Computed values

At the r2SCAN+rVV10 with HSE06 band edges level, a lithium atom occupying a calcium lattice site (Li_Ca) in Ba₂CaAl₂P₄ in C2/m, #12 (under the most favorable growth conditions for the defect) shows a formation energy with the Fermi level at midgap of 1.18 eV.